Simulation summary

formula & case & functional & remark & result \\
\hline
Hf-for-Si substitution at one site 0.3 Å below the Si-terminated C49-TiSi$_{2}$(021) surface & axes a < c < b & r2SCAN+rVV10 on rescaled rev-vdW-DF2 geometries & the same calculation in rev-vdW-DF2 missed its lab check on pure metals; the real surface would probably be partly covered by its own adatoms & formation energy of substitutional Hf on the Si site (referenced to the elemental solids) 0.81 eV; solute segregation energy (zero at the corresponding site 5.1 Å deep, negative where this site is more stable) -1.17 eV \\
Sn in place of one Si atom in the top plane of the Mo/Si-terminated tetragonal MoSi2(110) surface & Sn relaxes off the site & r2SCAN+rVV10 on rescaled rev-vdW-DF2 geometries & the same calculation in rev-vdW-DF2 missed its lab check on pure metals & Sn-for-Si substitution energy vs. α-Sn(s) and Si(s) 0.25 eV; solute segregation energy (zero at the corresponding site 4.5 Å deep, negative where this site is more stable) -1.84 eV \\